Calculated properties

[r2SCAN ΔSCF] amorphous In-Ga-Zn oxide (In:Ga:Zn = 10:1:1), In atom (neighbours O at 2.10, 2.11, 2.11 and 2.22 Å; H at 1.97 Å; nearest metal In at 3.24 Å; 1.97 Å from the defect) at an O vacancy holding one H (charge -1; as H on metal; the missing O was bonded to 3 In; nearest metals In at 2.1 Å, In at 2.2 Å, In at 2.4 Å, Ga at 2.9 Å and In at 3.5 Å) (remark: not checked against measurements; a learned potential made the glass; it may ionize in a larger cell; metals trap two of the electrons, and in HSE06 such forms are almost never as stable as charge +1; includes a lasting rearrangement of the glass; without the cell's charged background, about 0.2 eV higher per unit of positive charge): core-electron binding energy shift ΔCEBE of In 3d from the In mean in the defect-free film = 0.08 eV
[LAK ΔSCF on r2SCAN geometries] amorphous InGaZnO4 of low density (4.75 g/cm³), In atom (neighbours O at 2.00, 2.06, 2.09 and 2.13 Å; nearest metal In at 3.26 Å; 2.4 Å from the defect) at an O vacancy (charge +2; the missing O was bonded to 3 In and 1 Ga; nearest metals In at 2.4 Å, In at 2.6 Å, Ga at 2.7 Å, In at 3.0 Å and Zn at 3.6 Å) (remark: not checked against measurements; a learned potential made the glass; the structure isn't a minimum in HSE06; includes a lasting rearrangement of the glass; without the cell's charged background, about 0.2 eV higher per unit of positive charge): core-electron binding energy shift ΔCEBE of In 3d from the In mean in the defect-free film = 0.56 eV
[r2SCAN ΔSCF] amorphous InGaZnO_x (In/Ga/Zn molar ratio 3/1/2), nearest metal to an H on metal at an O vacancy holding two H (charge 0) (remark: not checked against measurements; a learned potential made the glass; some sites include a lasting rearrangement of the glass): average In 3d chemical shift at 5 indium sites from the mean indium binding energy in the defect-free film = 0.04 eV, In 3d BE shift vs. the defect-free film's In mean (lowest of 5 In sites) = -0.19 eV, highest In 3d core-level shift among 5 In sites, relative to the mean In 3d binding energy of the defect-free film = 0.22 eV, 1σ spread of the In 3d core-level binding-energy shift over 5 sites where that atom is In = 0.17 eV
[r2SCAN ΔSCF] amorphous InGaZnO_x (In/Ga/Zn molar ratio 4/2/3), In atom (with a share of the trapped electrons; neighbours O at 2.13, 2.23, 2.26, 2.26 and 2.31 Å; nearest metal In at 2.75 Å; 2.09 Å from the defect) at an O vacancy holding one H (charge -1; as H on metal; the missing O was bonded to 3 In; nearest metals In at 1.4 Å, In at 2.1 Å, In at 2.3 Å, Zn at 2.9 Å and Zn at 3.3 Å) (remark: not checked against measurements; a learned potential made the glass; it may ionize in a larger cell; metals trap two of the electrons, and in HSE06 such forms are almost never as stable as charge +1; without the cell's charged background, about 0.2 eV higher per unit of positive charge): core-electron binding energy shift ΔCEBE of In 3d from the In mean in the defect-free film = -0.76 eV
[LAK ΔSCF on r2SCAN geometries] amorphous In-Ga-Zn oxide (In:Ga:Zn = 2:1:2), In atom (neighbours O at 2.09, 2.11, 2.15, 2.17 and 2.18 Å; nearest metal Zn at 2.99 Å), defect-free, quenched sample 3 (remark: not checked against measurements; a learned potential made the glass): core-electron binding energy shift ΔCEBE of In 3d from the In mean in the defect-free film = 0.06 eV
[LAK ΔSCF on r2SCAN geometries] amorphous In-Ga-O with In:Ga = 1:2, In atom (with a share of the trapped electrons; neighbours O at 2.14, 2.18, 2.19, 2.22 and 2.38 Å; nearest metal Ga at 2.68 Å; 1.9 Å from the defect) at an O vacancy (charge 0; the missing O was bonded to 2 In and 2 Ga; nearest metals Ga at 1.5 Å, In at 1.9 Å, In at 2.3 Å, Ga at 2.5 Å and Ga at 3.4 Å) (remark: not checked against measurements; a learned potential made the glass): core-electron binding energy shift ΔCEBE of In 3d from the In mean in the defect-free film = -0.67 eV
[r2SCAN ΔSCF] amorphous In-Ga-O with In:Ga = 3:1, In atom (with a share of the trapped electrons; neighbours O at 2.12, 2.13, 2.27, 2.48 and 2.52 Å; nearest metal In at 2.98 Å; 3.8 Å from the defect) at interstitial H (charge -1; as a hydroxyl; nearest metals In at 2.6 Å, In at 2.8 Å, In at 2.8 Å, In at 2.9 Å and Ga at 3.0 Å) (remark: not checked against measurements; a learned potential made the glass; the structure isn't a minimum in HSE06; it may ionize in a larger cell; metals trap two of the electrons, and in HSE06 such forms are almost never as stable as charge +1; includes a lasting rearrangement of the glass; without the cell's charged background, about 0.2 eV higher per unit of positive charge): core-electron binding energy shift ΔCEBE of In 3d from the In mean in the defect-free film = -0.25 eV
[LAK ΔSCF on r2SCAN geometries] amorphous-phase In₂O₃, In atom (with a share of the trapped electrons; neighbours O at 2.08, 2.17, 2.22 and 2.25 Å; nearest metal In at 3.04 Å; 1.56 Å from the defect) at an O vacancy (charge 0; the missing O was bonded to 4 In; nearest metals In at 1.6 Å, In at 1.8 Å, In at 2.4 Å, In at 2.5 Å and In at 3.7 Å) (remark: not checked against measurements; a learned potential made the glass): core-electron binding energy shift ΔCEBE of In 3d from the In mean in the defect-free film = -0.45 eV
[HSE06 ΔSCF on r2SCAN geometries] amorphous InGaZnO_x (In/Ga/Zn molar ratio 1/1/2), random atom, defect-free (remark: not checked against measurements; a learned potential made the glass): In 3d BE shift vs. the defect-free film's In mean (average of 12 sites) = -0.11 eV, In 3d core-level binding energy shift relative to the In average in the defect-free film (minimum over 12 sites) = -0.62 eV, In 3d BE shift vs. the defect-free film's In mean (highest of 12 sites) = 0.17 eV, 1σ spread of the In 3d core-level binding-energy shift over 12 sites = 0.23 eV, mean In 3d core-level binding-energy shift over the 4 sites bonded to 5 O (relative to the In mean in the defect-free film) = 0.01 eV, mean In 3d core-level binding-energy shift over the 8 sites bonded to 6 O (relative to the In mean in the defect-free film) = -0.17 eV
[LAK ΔSCF on r2SCAN geometries] amorphous In-Ga oxide (In:Ga = 2:1), In atom (with a share of the trapped electrons; neighbours O at 2.14, 2.18, 2.32, 2.33 and 2.36 Å; nearest metal Ga at 2.64 Å; 5.54 Å from the defect) at an O vacancy holding one H (charge -1; as H on metal; the missing O was bonded to 2 In and 1 Ga; nearest metals In at 1.8 Å, In at 2.2 Å, Ga at 2.9 Å, Ga at 3.2 Å and Ga at 3.2 Å) (remark: not checked against measurements; a learned potential made the glass; it may ionize in a larger cell; metals trap two of the electrons, and in HSE06 such forms are almost never as stable as charge +1; without the cell's charged background, about 0.2 eV higher per unit of positive charge): core-electron binding energy shift ΔCEBE of In 3d from the In mean in the defect-free film = -0.67 eV
[LAK ΔSCF on r2SCAN geometries] amorphous InGaZnO_x (In/Ga/Zn molar ratio 2/1/1), In atom (with a share of the trapped electrons; neighbours O at 2.11, 2.20, 2.32 and 2.56 Å; nearest metal In at 2.90 Å; 4.99 Å from the defect) at an O vacancy holding one H (charge -1; as H on metal; the missing O was bonded to 3 In and 1 Zn; nearest metals Zn at 1.9 Å, In at 2.2 Å, In at 2.2 Å, In at 2.8 Å and Zn at 3.5 Å) (remark: not checked against measurements; a learned potential made the glass; it may ionize in a larger cell; metals trap two of the electrons, and in HSE06 such forms are almost never as stable as charge +1; without the cell's charged background, about 0.2 eV higher per unit of positive charge): core-electron binding energy shift ΔCEBE of In 3d from the In mean in the defect-free film = -0.34 eV
[HSE06 ΔSCF] amorphous Al2O3 on amorphous InGa3Zn2O8, In atom (bonded to 5 O at 2.10 to 2.20 Å; 6.7 Å into the amorphous InGa3Zn2O8 from the interface) in a stack (remark: atoms' shifts narrowly missed their lab check; one small model of the interface): core-level shift (CLS) of In 3d from its mean binding energy at interior sites of the amorphous InGa₃Zn₂O₈ = 0.07 eV